Calculated properties

Compound & Space group & System & Theory & Surface energy [J/m2] \\
\hline
La3AuO & Pnma & (021) surface plane & r2SCAN meta-GGA & 0.90 \\